Ga2Ge2O5 (P-3m1, #164), at 1.5 GPa / rev-vdW-DF2 / mean electron effective mass: 0.95 m_e